Simulation summary

PBEsol ΔSCF on r2SCAN geometries run on α-aluminium oxide, Cu_i–Ca_Al, charge 0, atom: Ca with 6 O at 2.06 to 2.40 Å, part of the defect (remark: such values missed their lab check, which had only other elements) finished: Ca 2p XPS chemical shift vs. Ca on the Al site (q = -1) = 0.60 eV
PBEsol ΔSCF on r2SCAN geometries run on AlN (aluminium nitride), Zr_Al–Ca_Al, charge 0, atom: Ca with 4 N at 2.19 to 2.23 Å, part of the defect (remark: such values missed their lab check, which had only other elements) finished: Ca 2p XPS chemical shift vs. Ca on the Al site (q = -1) = 0.63 eV